Simulation summary

* FeRuZrSc [F-43m], (001) biaxial strain, ε = -0.75%: MN12-L theoretical E_gap 0.0 eV
* CO₂ [C2], (001) biaxial strain, ε = -2%: DD-r2SCANH theoretical direct band gap 12.85 eV
* K2TiNbO6 [Fm-3m]: DFT-r2SCAN near-Fermi-level density of states (DOS, window half-width ≈ 0.2 eV) 0.467 states/eV per atom
* Zn₃RuFe₂ [P4/mmm]: SevenNet-l3i5 (machine-learned potential) (remark: doubtful: it relaxed to a cell whose proportions differ from the given one's by over 8%) mean atomic volume 13 A^3/atom
* AlPS₄ [I-4]: PBEsol+D3 (remark: doubtful: it includes the strain energy of another functional's geometry) E_form -0.7 eV per atom
* BaAsO3 [Fm-3m]: PBEsol+D3 theoretical E_gap 0.5 eV
* BaAuSn [P-6m2]: SevenNet-0 (machine-learned potential) (remark: without LO-TO splitting) highest-frequency Γ mode without LO–TO splitting 127 1/cm
* Zn₂Hg₂Cd₃S₇ [R3m]: vdW-DF2 theoretical E_gap 0.3 eV
* Al₂AuPdTa₂ [C2/m]: DFT-PBEsol elastic Debye temperature θD 382.6 K
* Zr₂HfCN₂ [Immm]: DFT-PBEsol polycrystalline longitudinal sound velocity 7.322 km/s, shear sound speed (polycrystalline) 4.365 km/s, elastic Debye temperature θD 628.7 K
* CuInGeS4 [I-4], +3% biaxial strain in the (100) plane, other dimensions held: DFT-r2SCAN mean nearest-neighbor separation 2.299 angstrom, d_min(S–first shell) 2.249 angstrom, longest S bond length in the first coordination shell 2.516 angstrom
* Ni₃O₈ [R-3]: DFT (LDA) (remark: not the ground state) near-Fermi-level density of states (DOS, window half-width ≈ 0.4 eV) 0.642 states/eV per atom, largest local spin magnetic moment μ_spin 0.000 μB